Calculations on MgZn₅S₃Te₃ [P3m1, trigonal] (under uniaxial strain of +1.5% in the [112̄0] direction) with GGA-PBEsol yield an average Poisson strain of -0.453 %.
Calculations on ordered Mo₀.₅W₀.₅O₃ [P4mm, tetragonal] (under uniaxial strain of -1.6% in the [110] direction) with r²SCAN yield an average Poisson strain of 0.449 %.
Calculations on Ti₃Cu₄ [I4/mmm, tetragonal] (under uniaxial strain of +1.5% in the [110] direction) with GGA-PBEsol yield an average Poisson strain of -0.336 %.
Calculations on AlSCl [R3m, rhombohedral] (under uniaxial strain of +1.6% in the [112̄0] direction) with HSE06+D3 yield an average Poisson strain of -0.357 %.
With GGA-PBEsol, we obtain for GdHgGa [P63/mmc] (-1% uniaxial strain along [1-100]) an average Poisson strain of 0.352 %.
With HSE06+D3, we obtain for 4H-SnS2 [P63mc] (+2% uniaxial strain along [11-20]) an average Poisson strain of -0.535 %.
With GGA-PBEsol, we obtain for Zr₄CrN₅ [R3̄m, rhombohedral] (under uniaxial strain of +2.4% in the [0001] direction) an average Poisson strain of -0.631 %.
With HSE06+D3, we obtain for Te2Se [P63mc] (+3% uniaxial strain along [0001]) an average Poisson strain of -0.255 %.
Calculations on Nb₂CrFe₃ [P6₃/mmc, hexagonal] (under uniaxial strain of +2.4% in the [0001] direction) with GGA-PBEsol yield an average Poisson strain of -0.646 %.
With r²SCAN, we obtain for BaCaBiBr [R3̄m, rhombohedral] (under uniaxial strain of -1.5% in the [11̄00] direction) an average Poisson strain of 0.541 %.
Calculations on hexagonal LiO [P63/mmc] (-0.75% uniaxial strain along [1-100]) with HSE yield an average Poisson strain of 0.152 %.
Calculations on Mg₂BeZn₂Te₅ [I4̄m2, tetragonal] (under uniaxial strain of -0.8% in the [110] direction) with HSE (remark: doubtful: the cell may not be fully relaxed) yield an average Poisson strain of 0.180 %.